In3AlP2Sb2 (P3m1) by MACE-MPA-0 (machine-learned potential) => min. optical phonon freq. at Γ (imag. as negative) 27.63 cm^-1
Cd3 Se1 Sn2 Te4 (I4mm) by PBEsol => min. optical phonon freq. at Γ (imag. as negative) -45.18 cm^-1
Ba2 Cr1 O4 (I4/mmm) by r²SCAN => min. optical phonon freq. at Γ (imag. as negative) 102.4 cm^-1
Cu2 Mg1 Se2 Si1 Te2 (Fmm2) by PET-OMat-S+D3(BJ) (machine-learned potential) => min. optical phonon freq. at Γ (imag. as negative) 38.09 cm^-1
Hf4AgZn (P4/mmm) by MACE-MPA-0 (machine-learned potential) => min. optical phonon freq. at Γ (imag. as negative) 58.84 cm^-1
Mo3 S2 Se1 Te3 (Cm), at 6 GPa by r2SCAN+D3(BJ) => min. optical phonon freq. at Γ (imag. as negative) 85.58 cm^-1
cesium hexafluoroosmate(V) (CsOsF6) (R-3m), +1.2% shear strain between [1-100] and [11-20] by MACE-MPA-0 (machine-learned potential) => min. optical phonon freq. at Γ (imag. as negative) 33.53 cm^-1
Ca1 S2 Sc1 (P4/mmm) by PBEsol => min. optical phonon freq. at Γ (imag. as negative) 132.9 cm^-1, basal-plane resistivity due to electron-phonon scattering at room temperature 35.24 μΩ cm, c-axis electron-phonon resistivity at room temperature 21.45 μΩ cm, electron-phonon interaction constant lambda 0.473, electron MFP at room temperature 6.080 nm
Cl2 F1 K1 (P4/mmm) by PBEsol => min. optical phonon freq. at Γ (imag. as negative) 67.05 cm^-1, direction-averaged optical dielectric constant 3.149, n∞ (orientational average) 1.774, double refraction (ne − no) 0.826
Cl4 Cs2 Rb1 Tl1 (I4/mmm), -2% uniaxial strain along [001] by r²SCAN => min. optical phonon freq. at Γ (imag. as negative) -54.26 cm^-1
Bi1 Sb1 Ti2 Zr2 (I4mm) by PBEsol => min. optical phonon freq. at Γ (imag. as negative) 74.09 cm^-1
Br4 Cl2 Rb2 Te1 (I4/m) by vdW-DF-C09 => min. optical phonon freq. at Γ (imag. as negative) -27.85 cm^-1